PBEsol gives TiVSnC (#186) a density of 6.90 g/cm³, an energy above competing phases of 8 meV/atom and a states at Fermi level of 0.72 per eV per atom.
r2SCAN predicts that FeCo₅Al₄ (#166) has a density of 6.68 g/cm³, an energy above competing phases of 27 meV/atom, a cohesive energy of 4.72 eV/atom and a states at Fermi level of 0.44 per eV per atom.
r²SCAN+rVV10 predicts that InSnBi (#109) has a density of 6.59 g/cm³, an energy above competing phases of 66 meV/atom, a cohesive energy of 2.85 eV/atom and a states at Fermi level of 0.13 per eV per atom.
r2SCAN gives ZnIn₂SnP₄ (#121) a density of 4.62 g/cm³, an energy above competing phases of 8 meV/atom and a cohesive energy of 3.20 eV/atom.
r2SCAN gives Hf₂NbAl (#123) a density of 10.17 g/cm³, an energy above competing phases of 58 meV/atom, a cohesive energy of 5.90 eV/atom and a states at Fermi level of 0.90 per eV per atom.
r2SCAN gives Sc4HfN5 (R-3m) a density of 6.23 g/cm³, an energy above competing phases of 22 meV/atom, a cohesive energy of 6.81 eV/atom and a states at Fermi level of 0.13 per eV per atom.
r²SCAN+U predicts that Ba4CeMn3O12 (R-3m) has a density of 6.19 g/cm³ and an energy above competing phases of -9 meV/atom.
r²SCAN+rVV10 gives CuGa3As2Te2 (P-4m2) a density of 5.71 g/cm³, an energy above competing phases of 16 meV/atom and a cohesive energy of 3.41 eV/atom.
r²SCAN+rVV10 predicts that Nb₃Si₂ (#127) has a density of 7.05 g/cm³, an energy above competing phases of 16 meV/atom, a cohesive energy of 6.71 eV/atom and a states at Fermi level of 0.66 per eV per atom.
r2SCAN predicts that SrCa₅O₆ (#12) has a density of 3.70 g/cm³, an energy above competing phases of 19 meV/atom and a cohesive energy of 5.60 eV/atom.
r2SCAN predicts that Y₂Zn₁₇ (#166) has a density of 7.30 g/cm³, an energy above competing phases of -11 meV/atom, a cohesive energy of 2.03 eV/atom and a states at Fermi level of 0.21 per eV per atom.
r2SCAN predicts that BaAu₃Cd₂ (#62) has a density of 10.59 g/cm³, an energy above competing phases of 6 meV/atom, a cohesive energy of 2.93 eV/atom and a states at Fermi level of 0.35 per eV per atom.
r²SCAN+U predicts that TbCrGeO5 (Pbam) has a density of 6.82 g/cm³ and an energy above competing phases of -21 meV/atom.
r²SCAN+rVV10 predicts that Ba₂YGaTe₅ (#36) has a density of 5.56 g/cm³, an energy above competing phases of 0 meV/atom and a cohesive energy of 4.24 eV/atom.
r²SCAN+rVV10 predicts that ordered HgTe₀.₈Se₀.₂ (#82) has a density of 7.89 g/cm³, an energy above competing phases of 8 meV/atom, a cohesive energy of 1.81 eV/atom and a states at Fermi level of 0.01 per eV per atom.
r²SCAN+U predicts that Ni₃₇O₄₀ (#139) has a density of 6.47 g/cm³ and an energy above competing phases of 7 meV/atom.